DFT results

Formula & System & Method & Remark & Result \\
\hline
reconstructed bare monoclinic HfO2(001) with O then replaced by 2 Br at 2.8 per nm² & recoil ejection of HfBr from the surface, collective outward-normal kick to HfBr, 3 Hf-O and 1 Hf-Br surface bonds, Hf 2.47 Å below the highest atom, 1.06 nm² cell, 0 K & RPBE on r²SCAN geometries & not checked against measurements & neutral HfBr removal energy at frozen geometry 15.75 eV \\
(100)-oriented Si (2×1 reconstruction, starting termination of one H per dimer atom, subsequent HCl uptake of 5.1 nm⁻²) & recoil ejection of H from the surface, H recoil perpendicular to and away from the surface, site 1.55 Å below the outermost atom, 1 H–Si surface bond, cell area 1.18 nm², 0 K & PBEsol on r²SCAN geometries & the same calculation in r2SCAN missed its lab check on differences between elements' cohesive energies & neutral H removal energy at frozen geometry 3.81 eV \\